Computed values

[r2SCAN] IrTiGe in Pnma: plasma frequency = 2.62 eV, rms Fermi velocity = 2.26 ×10⁵ m/s, resistivity times mean free path = 17.1 ×10⁻¹⁶ Ω m², lowest plasma frequency = 2.26 eV, highest plasma frequency = 3.12 eV, resistivity times mean free path along best axis = 12.8 ×10⁻¹⁶ Ω m²
[r2SCAN] AgYb in Pm3̄m: plasma frequency = 5.47 eV, rms Fermi velocity = 5.35 ×10⁵ m/s, resistivity times mean free path = 9.32 ×10⁻¹⁶ Ω m²